Simulation summary

* triclinic Mg<sub>2</sub>Zn<sub>2</sub>S<sub>3</sub>Se (space group #1), P1 order with 67% unlike pairs: DFT (PBEsol) energy relative to the Cm ordering with 58% unlike pairs 7.556 meV per atom
* trigonal Hf<sub>4</sub>Se<sub>3</sub>S<sub>5</sub> (space group #156): r²SCAN+rVV10+SOC (remark: doubtful: it includes the strain energy of another functional's geometry) energy relative to the Cm ordering with 58% unlike pairs -0.921 meV per atom
* monoclinic InGaSb<sub>2</sub> (space group #8): DFT (PBEsol) energy relative to the Cm ordering with 58% unlike pairs 10.53 meV per atom
* trigonal Sn<sub>4</sub>Se<sub>5</sub>S<sub>3</sub> (space group #156): optB88-vdW (remark: doubtful: it includes the strain energy of another functional's geometry) energy relative to the Cm ordering with 58% unlike pairs 3.348 meV per atom